DFT results

* Si2CN4 in Aea2, Zr on C's site: DFT-HSE06 (remark: this charge state isn't settled) shortest Zr–N bond length, q = +2 1.82 Å, zirconium displacement from the lattice site in the +2 charge state 1.91 Å, shortest Zr–N bond length, q = +1 1.89 Å, zirconium displacement from the lattice site in the +1 charge state 1.59 Å, shortest Zr–N bond length, q = 0 1.86 Å, zirconium displacement from the lattice site in the 0 charge state 1.48 Å